Computed values

the gas-phase dissociative ionization e⁻ + Ru(allyl)I → Ru(allyl) + I⁺ + 2 e⁻ was studied in r2SCAN-D4//ωB97X-D3(BJ) (remark: not checked against measurements; includes a large, rough spin-orbit shift), where its thermochemical threshold energy at 0 K equals 13.59 eV.

Within r2SCAN-D4//ωB97X-D3(BJ), the gas-phase dissociative ionization e⁻ + PbOCl → PbCl + O⁺ + 2 e⁻ (remark: not checked against measurements) is found to have a thermochemical threshold energy at 0 K of 16.53 eV.